{"compound": "monoclinic zirconium oxide", "space_group": "P2₁/c", "system": "defect pair of fluorine in an interstitial position and a substitutional fluorine impurity at the oxygen site (Fᵢ–F(O)), charge +1, spin 1/2, on the O site with 3 Zr at a mean 2.09 Å, about C1 symmetry, nucleus: Zr with 7 O at 2.05 to 2.27 Å, 3.53 Å from the atom with the most spin", "method": "DD-PBE0 on HSE06 geometries", "quadrupolar coupling constant of ⁹¹Zr [MHz]": -19.6, "spin density integrated over the atom's Voronoi cell [electrons]": -0.001}